Computed values

[PET-OMat-S (machine-learned potential)] ordered SrLaNa₀.₅Li₀.₅SSe₂ [Amm2] (remark: doubtful: the cell and its end members may not have kept one structure): mixing enthalpy with respect to Cmcm SrLaNaSSe₂ and Cmcm SrLaLiSSe₂ = 1.182 meV/atom